Computed values

Formula & Case & Functional & Remark & Result \\
\hline
a single Ir adatom on Cu(110) under 1.5% of biaxial compression & - & transition-state theory on PBEsol with r²SCAN+rVV10's prefactor & not checked against measurements; the adatom is metastable, as it's lower once it enters or rearranges the surface; the prefactor is assumed, and may be tenfold off & kex per path, adatom ↔ surface atom (T = 25 °C) 1.3e+09 s⁻¹; kex per path, adatom ↔ surface atom (T = 100 °C) 6.6e+09 s⁻¹; kex per path, adatom ↔ surface atom (T = 250 °C) 4.2e+10 s⁻¹; kex per path, adatom ↔ surface atom (T = 400 °C) 1.2e+11 s⁻¹ \\
Cu2O(100) with a bridging OH density of 5.6 nm⁻², as a model of the native oxide on Cu & reaction C6H6N* + H2 → aniline + H* at a full inhibitor layer of aniline (bound by aniline + OH* → C6H6N* + H2O; 4.2 per nm²), cell footprint 1.43 nm², gas pressure set to 10 Pa & transition-state theory on optB88-vdW//r²SCAN+rVV10 & r2SCAN+rVV10 missed its lab check on layers' densities and losses; a higher saddle may lie on the way; a lower path may exist & log₁₀ of the net reaction rate per surface site (s⁻¹) at 150 °C, side reactions ignored -15.4; log₁₀ of the net reaction rate per surface site (s⁻¹) at 250 °C, side reactions ignored -11.8; log₁₀ of the net reaction rate per surface site (s⁻¹) at 350 °C, side reactions ignored -9.4; log₁₀ of the net reaction rate per surface site (s⁻¹) at 450 °C, side reactions ignored -7.7 \\
reaction [Ga(OH)3–OSi(OH)3]⁻(aq) + H3PO4(aq) (Ga–O cleavage, Ga silicate cluster model) & 3 extra explicit H2O, [etchant] = 1 M, incoming ligand coordinates to the metal first & ωB97M-V/SMD//B3LYP-D4 & this method missed its lab check; no saddle was found, so a constrained structure stands in for it; includes the metal's uptake of water; the metal may hold too few waters; forms with a further bridge, which can be much lower, were left out & ΔE(TS3, Ga–O cleavage) relative to isolated reactants -90.2 kJ mol⁻¹ \\
amorphous oxide with a metal composition of In:Ga:Zn = 1:1:2 & Ga atom (bonded to 4 O; 2.47 Å from the defect) at interstitial H (charge +1; as a hydroxyl; nearest metals Zn at 2.2 Å, Zn at 2.4 Å, Zn at 2.5 Å, Ga at 2.5 Å and In at 2.7 Å) & LAK on r²SCAN geometries & such values missed their lab check; a learned potential made the glass; the sign means little, as η is near 1 & ⁷¹Ga quadrupole coupling constant (C_Q) -4.7 MHz \\